Simulation summary

* orthorhombic Fe₄PdNi₅ in Pmmm: HSE06 (remark: doubtful: it relaxed to a cell whose proportions differ from the given one's by over 8%) calculated band gap 0.00 eV
* (110) monoclinic CaAgGa₄ surface in C2/m, 15.3 Å film: TM work function 3.85 eV